ωB97M-V//r²SCAN+rVV10 gives CH4 adsorbed on Si(111), with one F on each top Si atom (coverage 0.87 per nm², intact) (remark: not checked against measurements; an idealized termination) an Ead (negative values indicate attraction to the surface) of -0.09 eV.